DFT results

compound, case, theory, remark, segregation energy from the same sort of site in bulk NiAl (negative if bound) (most stable site) [eV]
N_i at the Σ5 (210)[001] STGB in NiAl (CsCl type), 1.36 at/nm² of solute, PBEsol, not checked against measurements, -1.58